[DFT (r2SCAN)] BaP2 (P21/c, #14): volumetric mass density = 4.06 g cm⁻³, E_compound − E_competing phases = -5 meV/atom, crystal binding energy relative to isolated atoms = 3.94 eV atom⁻¹